Calculated properties

Compound, Space group, Case, Method, Distance between the Mo-P neighbours that the load stretches most (at 0% tensile strain) [Å], Distance between the Mo-P neighbours that the load stretches most (at 1% tensile strain) [Å], Distance between the Mo-P neighbours that the load stretches most (at 2.5% tensile strain) [Å], Distance between the Mo-P neighbours that the load stretches most (at 5% tensile strain) [Å], Distance between the Mo-P neighbours that the load stretches most (at 7.5% tensile strain) [Å], Distance between the Mo-P neighbours that the load stretches most (at 10% tensile strain) [Å]
MoP, "P6̄m2, no. 187", "WC structure, under uniaxial tensile stress along [21̄1̄0]", r²SCAN, 2.453, 2.459, 2.467, 2.481, 2.496, 2.511